First-principles data

1. Heusler LiNi2Ge in Fm-3m, Zn substituting for Ni, 1 in 16: DFT (r2SCAN) substitutional energy 0.56 eV